shorted PbTiO3-based FeCAP (P4mm phase, (001) orientation) with Pt(001) electrodes, 17 cation planes thick, ending in TiO2, fcc Pt strained to fit the film, abrupt single-domain model, with Zr in place of all the outermost cations at its top interface, polarized away from the top interface, at the interface that the polarization points toward
functional: r2SCAN+rVV10
remark: not checked against measurements
areal density of Ti(film)–Pt(electrode) contacts: 26.6 per nm²
length of the shortest contact between titanium in the film and platinum in the electrode: 2.83 Å
average contact length d_avg from titanium in the film to platinum in the electrode: 2.83 Å